- ordered In0.5Al0.5P (#115): GFN1-xTB (tight binding) lowest optical phonon at the zone centre (negative if imaginary) 53.98 cm⁻¹
- Na2SiN2 (#12): GGA-PBEsol (remark: doubtful: it relaxed to a cell whose proportions differ from the given one's by over 8%) lowest optical phonon at the zone centre (negative if imaginary) 108.1 cm⁻¹
- ordered In0.25Al0.75Bi (#156): rev-vdW-DF2 lowest optical phonon at the zone centre (negative if imaginary) 25.87 cm⁻¹
- NiCuAl2 (#187): r²SCAN lowest optical phonon at the zone centre (negative if imaginary) 117.2 cm⁻¹, resistivity from phonons at 300 K (in the basal plane) 11.43 μΩ cm, resistivity from phonons at 300 K (along c) 5.158 μΩ cm, electron-phonon coupling constant λ 0.268, electrons' mean free path at 300 K 15.14 nm
- VRu2Si (Fm-3m), at 2.5 GPa: r²SCAN (remark: not the ground state) lowest optical phonon at the zone centre (negative if imaginary) 262.2 cm⁻¹
- TaAlB4 (P6/mmm): r²SCAN lowest optical phonon at the zone centre (negative if imaginary) 148.2 cm⁻¹
- corundum-type V2O3 (R-3c), +0.8% uniaxial strain along [0001]: SevenNet-0 (machine-learned potential) lowest optical phonon at the zone centre (negative if imaginary) 107.1 cm⁻¹
- TiSn3S6Te2 (P3m1), -3% uniaxial strain along [11-20]: r2SCAN+D3(BJ) lowest optical phonon at the zone centre (negative if imaginary) 15.10 cm⁻¹
- Mg2PtAl (P63/mmc): HSE lowest optical phonon at the zone centre (negative if imaginary) 74.25 cm⁻¹
- post-perovskite magnesium metasilicate, +2.25% shear strain between [010] and [100]: HISS lowest optical phonon at the zone centre (negative if imaginary) 208.8 cm⁻¹
- Y2FeZnC (#123), +2.4% uniaxial strain along [110]: r²SCAN lowest optical phonon at the zone centre (negative if imaginary) 49.55 cm⁻¹
- LaV2CoIr (#63), on the lattice of LaTi2CoIr: GGA-PBEsol lowest optical phonon at the zone centre (negative if imaginary) 96.29 cm⁻¹